Computed values

When Y3AlIn2O9 (space group Cc) is calculated with HSE06 hybrid DFT (remark: doubtful: it includes the strain energy of another functional's geometry), the alloy formation enthalpy from the P63cm parent compounds YInO3 and YAlO3 is -6.854 meV per atom.